Computed values

## LaNiBi in F-43m, No. 216, neutral native Ni interstitial, cell size N_atoms = 24
r²SCAN results
maximum change in position of a host atom: 0.077 Å

## CsVI3 in P6_3/mmc, No. 194, neutral native vanadium interstitial, cell size N_atoms = 30
HSE results
remark: not the ground state
maximum change in position of a host atom: 0.809 Å